Q: What does HSE06+D3(BJ) give for Zr replacing Hf in Hf2PSe2 [#166] (on 1 of 14 sublattice sites)?
A: The substitution energy is -0.19 eV.

Q: What does HSE06 hybrid DFT give for Ga substituting for Hg in AgCuHgGeTe4 [I-4] (1 in 5) (remark: doubtful)?
A: The substitution energy is 0.04 eV.

Q: What does DFT-LDA give for Cd replacing In in ScInS2 [#166] (on 1 of 7 sublattice sites) (remark: doubtful: it includes the strain energy of another functional's geometry)?
A: The substitution energy is 0.76 eV.

Q: What does rMS-RPBEl give for Cl replacing Se (site 4 of 4) in BeZn3Se4 [#160] (on 1 of 16 sublattice sites) (remark: doubtful: it includes the strain energy of another functional's geometry)?
A: The substitution energy is 1.79 eV.

Q: What does MS1 give for Bi replacing Sn (site 1 of 4) in SnSiGe2 [#156] (on 1 of 12 sublattice sites) (remark: doubtful: it includes the strain energy of another functional's geometry)?
A: The substitution energy is 1.02 eV.

Task: estimate the DFT-LDA result for Zr substituting for W in W3Ru [Pm-3n] (1 in 24) (remark: doubtful: it includes the strain energy of another functional's geometry).
Answer: substitution energy -0.18 eV

Q: What does r2SCAN+D3(BJ)-ATM give for Cl replacing P in wurtzite boron phosphide [#186] (on 1 of 36 sublattice sites)?
A: The substitution energy is 4.94 eV.

Q: What does r2SCAN meta-GGA give for Ru replacing Sn in A15 Ta3Sn (on 1 of 8 sublattice sites)?
A: The substitution energy is -0.38 eV.